Calculated properties

The (010) face of orthorhombic NbMnP (space group Pnma) (3.6 Å thick film) was studied in SevenNet-0 (machine-learned potential), where its γ_surf equals 2.2 J m⁻². The (11-20) surface of GaAlSb2 (space group R3m) (8.6 Å film) was studied in SevenNet-0 (machine-learned potential), where its γ_surf equals 0.4 J m⁻². Within DFT (r2SCAN), tetragonal HfSiO₄ (space group I4₁/amd) (remark: doubtful) is found to have an electron band mass of 3.28 m₀. The (0001) face of hexagonal Mn₃Sn (space group P6₃/mmc) (4.3 Å thick film) was studied in DFT (LDA), where its density of states within about 0.2 eV of the Fermi energy equals 1.331 states/eV per atom, its spin polarisation of the electronic states near the Fermi level equals -40.48 % and its maximum local spin moment equals 3.300 μ_B. Within DFT-PBE, V substituting for Mo in TaMoS4 (space group P-6m2) (under -1.2% of biaxial strain in the (0001) plane, 1 in 4) (remark: doubtful) is found to have a density of states within about 0.4 eV of the Fermi energy of 0.452 states/eV per atom. Within DFT-PBE, Cu3Au-type Cu₃Pt is found to have a density of states within about 0.4 eV of the Fermi energy of 0.407 states/eV per atom. orthorhombic WGeSi (space group Fmm2) was studied in AM05, where its density of states within about 0.4 eV of the Fermi energy equals 0.205 states/eV per atom. S-site Se in rhombohedral AsSbSTe₂ (space group R3m) (1 of 7 replaced) was studied in DFT-PBEsol, where its substitution energy equals -0.1 eV. Within MACE-MPA-0 (machine-learned potential), the (110) surface of δ-TiH2 (space group Fm-3m) (4.6 Å film) is found to have a γ_surf of 1.8 J m⁻². Within HSEsol, a (010) film of PbTe (about 8 Å thick, with Se for the outermost Te) is found to have an electron affinity of 4.3 eV. Within PET-OMat-S+D3(BJ) (machine-learned potential), trigonal HfSSe (space group P-3m1) is found to have an average volume per atom of 23 Å3/atom. Within DFT (r2SCAN), Al2TaNbO8 (space group Immm) (remark: doubtful: it includes the strain energy of another functional's geometry) is found to have a ΔH_mix relative to AlNbO₄ (Cmmm) and AlTaO₄ (Cmmm) of -0.266 meV/atom. Within HSEsol, trigonal ordered CdSe₀.₅Te₀.₅ (space group P3m1) is found to have a computed energy band gap of 0.9 eV. orthorhombic Ga₂AlP₃ (space group Imm2) was studied in DFT-PBEsol, where its a equals 3.856 Å, its unit-cell edge length b equals 11.56 Å, its cell parameter along the c axis equals 5.444 Å, its theoretical density equals 3.550 g/cm3, its ⟨dNN⟩ equals 2.356 Å and its smallest interatomic separation equals 2.355 Å. Within PBE+D3(BJ), the (0001) face of α-quartz GeO₂ (9.4 Å thick film) is found to have a computed lowest direct band-gap energy E_dir of 3.082 eV. In experiments on bulk GeO2 (hexagonal, quartz type, P3121), the band gap is 6.6 eV. MgCd4S4Te (space group I-4m2) was studied in DFT-PBE (remark: doubtful), where its directional harmonic mean hole mass ⟨1/mh*⟩⁻¹ equals 0.580 m₀. Within DFT-PBEsol, neutral antisite S on the W sublattice in a sheet of ReMoW₂S₈ (36 atoms per supercell) is found to have a thickness between the outermost atoms of 3.231 Å, a mean radial shift ⟨Δr⟩ of the defect's first neighbours (negative if inward) of 0.042 Å and a largest displacement magnitude among host-lattice atoms of 0.218 Å. A neutral N vacancy (next to 2 Si and 1 Ti) in monoclinic TiSiN₂O (space group Cc) (30 atoms per supercell) was studied in DFT-PBEsol, where its mean radial shift ⟨Δr⟩ of the defect's first neighbours (negative if inward) equals -0.115 Å and its largest displacement magnitude among host-lattice atoms equals 0.188 Å. CuAl4 (space group C2/m) was studied in DFT-PBE, where its smallest interatomic separation equals 2.670 Å. The (11-20) surface of MgZnSe2 (space group R3m) (4.1 Å film) was studied in DFT-PBEsol, where its computed lowest direct band-gap energy E_dir equals 2.727 eV. The (001) surface of Ti3O5 (space group Cmcm) (14.9 Å film) was studied in DFT (r2SCAN) (remark: doubtful: it includes the strain energy of another functional's geometry), where its γ_surf equals 1.4 J m⁻². CaCd2C3N6 (space group C2/m) was studied in MACE-MPA-0 (machine-learned potential), where its formation enthalpy equals -0.3 eV/atom. Neutral antisite Ti on the W sublattice in orthorhombic Ti₂WSi₆ (space group C222) (36 atoms per supercell) was studied in DFT-PBEsol, where its density of states within about 0.4 eV of the Fermi energy equals 0.304 states/eV per atom. Within DFT (r2SCAN), orthorhombic ordered Cd₀.₅Hg₀.₅Te (space group Pmc2₁) is found to have an average volume per atom of 35 Å3/atom. Within DFT-PBEsol, a neutral Ta vacancy in ilmenite-type LiTaO3 (space group R-3) (40-atom cell) (remark: doubtful: the moment doesn't fit the electron count, so bands are partly filled on this k-mesh) is found to have a net spin magnetisation per cell of 1.571 μ_B and a maximum local spin moment of 0.401 μ_B. Within DFT-PBEsol, neutral antisite Zr on the Hf sublattice in tetragonal ordered Hf₀.₅Zr₀.₅O₂ (space group I4₁/a) (24 atoms per supercell) is found to have a computed maximum bandgap in the neighbourhood of the Fermi energy of 4.208 eV and a computed energy gap between occupied and unoccupied states of 4.208 eV. Neutral antisite Ge on the Si sublattice in trigonal Ti₃Co₃GeSi₂ (space group P31m) (27 atoms per supercell) was studied in DFT-PBEsol, where its density of states within about 0.4 eV of the Fermi energy equals 0.741 states/eV per atom, its net spin magnetisation per cell equals 0.000 μ_B and its maximum local spin moment equals 0.000 μ_B. Within PBE+D3(BJ), monoclinic ordered Mo₀.₅W₀.₅S₂ (space group Cm) is found to have an average volume per atom of 17 Å3/atom. Within DFT-PBE, the (10-11) face of rhombohedral CoAl (space group R-3m) (7.0 Å thick film) is found to have a magnetic moment per atom of 0.6 μB per atom. Within DFT-PBE, the (111) face of L12 Pd₃Sn (9.2 Å thick film) (remark: doubtful: it includes the strain energy of another functional's geometry) is found to have a γ_surf of 1.1 J m⁻². The (010) face of monoclinic In₄AlGaAs₆ (space group Cm) (12.6 Å thick film) was studied in DFT-PBEsol, where its electron affinity equals 4.2 eV. The (101) face of tetragonal Ni₂B (space group I4/mcm) (8.1 Å thick film) was studied in PET-OMat-S (machine-learned potential), where its γ_surf equals 2.3 J m⁻².